- potassium trichloride (KCl₃) in P1̄, No. 2, (001)-oriented surface, 7.6 Å thick layer: GW (G0W0@r2SCAN) calculated bandgap 6.94 eV
- Au₂InSn₃ in P6̄m2, No. 187: r2SCAN unit cell dimension a 4.384 Å, c-axis length 18.02 Å
- CaZrP2 in R3m, (11-20) surface, 9.4 Å film: SOGGA electronic DOS in a window of about ±0.2 eV centered on the Fermi energy 0.249 states/eV per atom
- Y₂AuP₂O (110) in C2/m, No. 12, 11.5 Å thick layer: SG4 calculated direct band gap 0.485 eV